Simulation summary

a study of an altermagnet's splitting in HSE06 (with r²SCAN+U's k-mesh correction) gives brownmillerite FeCoCa$_2$O$_5$ in Pnma, no. 62 (remark: from a coarse k-mesh) a mean altermagnetic splitting in HSE06 of 0.017 eV.